At the DFT (r2SCAN) level, oxygen vacancy with incorporated hydrogen near the interface between amorphous La2O3 and the amorphous SiO2 beneath it (at a depth of 6.0 Å in amorphous SiO2 from interface 1) (remark: one site in one model; shallow levels aren't counted; the passivant doesn't stay bonded at the defect; includes a wider rearrangement of the stack; its depth differs with its charge) shows a lowest-formation-energy charge state with the Fermi level at the valence band edge of amorphous La2O3 of 3 e and a stable charge state at the CBM of amorphous La2O3 of -1 e. According to hybrid DFT (HSE06), the Nb-C pair (Nb_Zr–C_O) in monoclinic zirconium oxide (#14) (most stable geometry for each charge state) (remark: not checked against measurements) has a minimum eigenvalue of the elastic dipole tensor P(q = +3), electron chemical potential at the VBM (positive for a defect that expands the host) of -2.6 eV, an intermediate principal value of the force dipole tensor (elastic dipole, positive for dilation of the crystal) in the +3 charge state, E_F at the valence band top of 1.9 eV and a largest principal value of the elastic dipole tensor in charge state +3 with the Fermi level at the VBM (positive for lattice expansion) of 9.7 eV. At the rev-vdW-DF2 level, Ru(MeCp)2 adsorbed on Ru(0001) precovered with 1.3 (MeCp) per nm² (supercell area of 1.59 nm²) shows a smallest bond length between C of the adsorbate and Ru of the surface of 2.29 angstrom, a smallest bond length between H of the adsorbate and Ru of the surface of 1.91 angstrom, a max. Ru-C bond length (adsorbate) of 2.24 angstrom, a longest C-C bond length in the adsorbate of 1.50 angstrom and a C–H bond distance in the adsorbate of 1.17 angstrom. According to HSE06 on r²SCAN geometries, an In atom (bonded to 6 O; 3.28 Å from the defect) at an O vacancy holding one H (charge -1; as H on metal; the missing O was bonded to 1 In, 1 Ga and 1 Zn; nearest metals Ga at 1.5 Å, In at 1.9 Å, Zn at 2.4 Å, Ga at 3.4 Å and Ga at 3.6 Å) in amorphous In-Ga-Zn oxide (In:Ga:Zn = 2:1:1) (remark: such values missed their lab check, which had only other elements; a learned potential made the glass; it may ionize in a larger cell; metals trap two of the electrons, and in HSE06 such forms are almost never as stable as charge +1) has a ¹¹⁵In NQCC (C_Q) of 226 MHz. According to PBEsol on HSE06 geometries, the Si-Si pair (Si_Hf–Si_Hf) in hafnium zirconate (#7) (polar orthorhombic phase, Hf and Zr in alternate (001) planes, charge -1, spin 1/2, about C1 symmetry, nucleus: Hf with 7 O at 2.04 to 2.33 Å, 3.53 Å from the atom with the most spin) (remark: this charge is never the stable one) has a spin-up minus spin-down electron count in the atom's Voronoi cell of 0.014 electrons. According to DFT (PBEsol), wurtzite AlN with In on 12.5% of the cation sites and Gd on 12.5% of the cation sites (stress-free, one quasi-random Al36In6Gd6N48 cell, lowest unconstrained path found for polarization reversal in 48 formula units) (remark: not checked against measurements) has a ΔE_sw (switching barrier) of 74.0 meV per formula unit. At the DFT (r2SCAN) level, dissolved W in RuSi (Pm-3m) (rich limits set by the pure elements or spontaneous vacancies, ignoring other compounds) (remark: not checked against measurements) shows an equilibrium activation energy for diffusion by the interstitial mechanism, relative to its most stable site (Ru-rich limit) of 9.46 eV and an equilibrium activation energy for diffusion by the interstitial mechanism, relative to its most stable site (Si-rich limit) of 9.73 eV. According to DFT (r2SCAN), an O atom (bonded to 3 Ga; 2.72 Å from the defect) at an O vacancy (charge 0; the missing O was bonded to 3 Ga; nearest metals Ga at 1.4 Å, Ga at 1.6 Å, Ga at 2.3 Å, Ga at 3.1 Å and Ga at 3.6 Å) in amorphous Ga2O3 (remark: such values missed their lab check; a learned potential made the glass) has a ¹⁷O quadrupole coupling constant (C_Q) of 5.11 MHz and an electric field gradient asymmetry parameter of 0.09.